## MgZn2O3 in C2/m
DFT (PBEsol) results
remark: doubtful
hole effective mass (harmonic mean over directions): 1.234 mₑ

## InBN2 in P-62m
rev-vdW-DF2 results
remark: doubtful
hole effective mass (harmonic mean over directions): 0.697 mₑ

## cubic BaZrO3 in Pm-3m, +2.4% uniaxial strain along [111]
revPBE results
hole effective mass (harmonic mean over directions): 1.299 mₑ
strain energy: 5.629 meV/atom
uniaxial stress (tension positive): 4.985 GPa

## Zn5S2SeTe2 in C222
DFT-LDA results
hole effective mass (harmonic mean over directions): 0.246 mₑ